amorphous In-Ga-Zn oxide (In:Ga:Zn = 2:3:1), Ga atom (with a share of the trapped electrons; neighbours O at 1.88, 1.88 and 2.07 Å; nearest metal In at 2.72 Å; 1.45 Å from the defect) at an O vacancy (charge 0; the missing O was bonded to 2 In and 1 Ga; nearest metals Ga at 1.5 Å, In at 2.4 Å, In at 2.5 Å, Zn at 2.9 Å and Ga at 2.9 Å)
functional: HSE06 ΔSCF on r2SCAN geometries
remark: not checked against measurements; a learned potential made the glass
gallium 2p core-level binding energy minus its mean value in the film without defects: -0.66 eV

monoclinic gallium oxide, interstitial Cl atom (Cl_i)
functional: r2SCAN with HSE06 band edges
remark: a lower state may be missing; an unsure finite-size correction; the carriers may be the host's own; a charge may not be stable; the host's gap may be too narrow
(3+/2+) charge transition level above the VBM: 0.43 eV
(3+/2+) charge transition level below the CBM: 3.77 eV

non-crystalline In-Zn oxide of metal composition In:Zn = 1:5, Zn atom (bonded to 3 O and 1 H; to 4 O without the defect; 1.67 Å from the defect) at an O vacancy holding two H (charge 0; as two H on metals; the missing O was bonded to 4 Zn; nearest metals Zn at 1.9 Å, Zn at 1.9 Å, Zn at 2.3 Å, Zn at 2.4 Å and Zn at 3.1 Å)
functional: LAK on r2SCAN geometries
remark: such values missed their lab check; a learned potential made the glass
C_Q (e²qQ/h) of ⁶⁷Zn: 24.3 MHz

amorphous In-Ga-Zn-O (In:Ga:Zn = 1:3:2), O atom (bonded to 1 In and 2 Ga; 2.81 Å from the defect) at an O vacancy holding two H (charge +2; as one H on metal and a hydroxyl; the missing O was bonded to 2 Ga and 2 Zn; nearest metals Zn at 1.5 Å, Ga at 1.9 Å, Zn at 2.2 Å, Ga at 2.3 Å and Ga at 3.3 Å)
functional: HSE06 on r2SCAN geometries
remark: such values missed their lab check; a learned potential made the glass
¹⁷O quadrupole coupling C_Q (eQV_zz/h): 5.14 MHz

wurtzite aluminum nitride, vacancy–Ca defect pair (VAl–CaAl), net magnetization 0 μB (q = 0), 1 μB (q = -1)
functional: HSE06
remark: a lower electronic state was found; such barriers missed their lab check, and real ones can be far lower
Marcus activation energy for electron capture by the defect in charge state 0: 1.28 eV
classical barrier for hole capture at charge state -1 (configuration-coordinate diagram): 0.40 eV
activation barrier for capture of a hole at charge -1, Marcus model: 0.20 eV

amorphous In-Ga-Zn-O (In:Ga:Zn = 3:2:1), In atom (with a share of the trapped electrons; neighbours O at 2.19, 2.20, 2.25, 2.33 and 2.50 Å; nearest metal In at 2.95 Å; 2.49 Å from the defect) at an O vacancy holding one H (charge -1; as H on metal; the missing O was bonded to 1 In, 1 Ga and 1 Zn; nearest metals In at 1.9 Å, Ga at 2.0 Å, Zn at 2.4 Å, In at 2.5 Å and Ga at 3.0 Å)
functional: LAK ΔSCF on r2SCAN geometries
remark: not checked against measurements; a learned potential made the glass; it may ionize in a larger cell; metals trap two of the electrons, and in HSE06 such forms are almost never as stable as charge +1; includes a lasting rearrangement of the glass; without the cell's charged background, about 0.2 eV higher per unit of positive charge
indium 3d core-level binding energy minus its mean value in the film without defects: -0.25 eV

SiO2 on Si(001) (model 3), Si dangling bond (backed by three Si, a centre of the Pb family) near the interface, 0.9 Å into the Si from interface 1, total charge 0, reaction: Si-H + H2O → Si-OH + H2
functional: HSE06 + transition-state theory with a kT/h prefactor
remark: one path at one site in one model; the reactants have a lower arrangement; not checked against measurements
log₁₀ of the forward reaction rate (s⁻¹) including zero-point energy at 125 °C: -1.4
log₁₀ of the forward reaction rate (s⁻¹) including zero-point energy at 400 °C: 4.7

Zn(C2H5)2* + WO2Cl2* → Zn(C2H5)2Cl* + WO2Cl* on W(110)
functional: r2SCAN+rVV10//rev-vdW-DF2
remark: this method puts whole depositions too far uphill; a pose with a barely broken bond is lower; a bond is so stretched that an adsorbate may be little more than its pieces
ΔE of reaction with adsorbates at infinite separation: 1.17 eV

wet-etch step in which aqueous OH⁻ and N(CH3)4⁺ together break the Si-Ge bond of the SiGe model Si(GeH3)2(OH)-GeH3, explicit solvation by 3 extra waters, 1 molar etchant in preassociated form, associative channel
functional: ωB97M-V/C-PCM//B3LYP-D4
remark: this method missed its lab check; ωB97M-V's barriers for Ge and SiGe are far above those from measured etch rates
Gibbs energy of activation at 25 °C taken as the largest increase from the reactants or any preceding minimum: 44.5 kJ/mol
base-10 logarithm of the per-bond Eyring rate in s⁻¹ at 25 °C and a pre-associated etchant concentration of 1 mol L⁻¹: 5.0

amorphous In-Ga-Zn oxide (In:Ga:Zn = 3:1:1), O atom (of a hydroxyl; neighbours Ga at 2.16 Å (which has 5 O), In at 2.20 Å (6 O), In at 2.20 Å (6 O); H at 0.969 Å; 0.97 Å from the defect) at an O vacancy holding two H (charge +2; as one H on metal and a hydroxyl; the missing O was bonded to 4 In; nearest metals In at 2.1 Å, In at 2.5 Å, In at 2.6 Å, In at 3.1 Å and In at 3.7 Å)
functional: r2SCAN
remark: such values missed their lab check; a learned potential made the glass
¹⁷O quadrupole coupling C_Q (eQV_zz/h): -5.76 MHz
electric field gradient asymmetry parameter: 0.47

monoclinic HfO2(-111), hydroxylated with 2.3 singly coordinated (terminal) OH and 2.3 bridging OH per nm², ordered monolayer of the silanetriol C8H20O3Si (O-H* + R-Si(OH)3 → O-Si(OH)2R* + H2O, R = octyl), packing density 4.58 molecules/nm², 2 per supercell
functional: rev-vdW-DF2
remark: not checked against measurements; the silanes aren't cross-linked
SAM formation energy per molecule vs the unfunctionalized surface and gas-phase precursor (negative if exothermic): -1.62 eV
monolayer formation energy per unit area from the uncoated surface and the gas (negative if favourable): -7.4 eV/nm²

V-O bond breaking by H2O in the water-solvated VO(OH)2-OVO(OH)2 cluster model of V2O5, hydrolysis pathway, in pure water, 3 extra water molecules treated explicitly
functional: ωB97M-V/C-PCM//B3LYP-D4
remark: this method missed its lab check; includes the metal's uptake of water; the metal may hold too few waters; forms with a further bridge, which can be much lower, were left out
Gibbs free energy of the reactant complex relative to the separated reactants at 25 °C: 22.4 kJ/mol
free energy change from the separate reactants to the V-O bond-breaking transition state at 25 °C: 50.4 kJ/mol

reaction Al(C2H5)(Cp)* → Al(C2H5)* + (Cp)* on Al-terminated Ni2Al3(10-11)
functional: rev-vdW-DF2
remark: this method puts whole depositions too far uphill; an adsorbate's ring lies on the surface, and has nearly left its metal
ΔE of reaction with adsorbates at infinite separation: -0.61 eV

c-boron nitride, Si–O defect pair (SiB–ON), charge state +1, total spin 1/2, point group approx. Cs
functional: HSE06
remark: this charge is never the stable one
total net spin on boron atoms: 0.55 electrons
total net spin on nitrogen atoms: 0.16 electrons
total net spin on oxygen atoms: 0.12 electrons
total net spin on silicon atoms: 0.16 electrons

the reaction MoH2Cp2* + O* → MoH2(Cp)* + cyclo[CH(O)CHCHCHCH]* on Mo(110)
functional: harmonic transition-state theory on rev-vdW-DF2
remark: this method missed its lab check on barriers; an adsorbate's ring lies on the surface, and has nearly left its metal
base-10 logarithm of the per-site forward rate constant in s⁻¹ at 200 °C and unit coverages: -14.4
base-10 logarithm of the per-site forward rate constant in s⁻¹ at 300 °C and unit coverages: -9.6
base-10 logarithm of the per-site forward rate constant in s⁻¹ at 400 °C and unit coverages: -6.2

gaseous BCl2(OiPr), name: dichloro(isopropoxy)borane
functional: binary-encounter-Bethe (BEB) theory on G0W0 levels//ωB97X-D3(BJ)
remark: not checked against measurements
electron-impact total ionization cross section (TICS) at 100 eV: 17.7 Å²
electron-impact total ionization cross section (TICS) at 200 eV: 14.1 Å²
electron-impact total ionization cross section (TICS) at 500 eV: 8.23 Å²
electron-impact total ionization cross section (TICS) at 1000 eV: 4.98 Å²